Task: estimate the r²SCAN result for ThGeSe (I4/mmm, #139).
Answer: shear modulus μ 56 GPa and E-modulus 141 GPa

Task: estimate the r²SCAN result for CaLaCuFeO₆ (Pc, #7).
Answer: shear modulus μ 65 GPa and E-modulus 173 GPa

Task: estimate the r²SCAN result for Sr2CuO2Se (P4/mmm).
Answer: shear modulus μ 45 GPa and E-modulus 113 GPa

Task: estimate the r2SCAN+rVV10 result for Bi₄SeS₂ (R3̄m, #166).
Answer: shear modulus μ 18 GPa and E-modulus 46 GPa